Computed values

With r2SCAN, we obtain for Ga on the Si site in ordered Si₀.₅Ge₀.₅ [Cmc2₁] (doped with 25% gallium and biaxially strained by +2.4% in the (10-10) plane) a computed gap between the highest occupied and lowest unoccupied levels of 0.000 eV.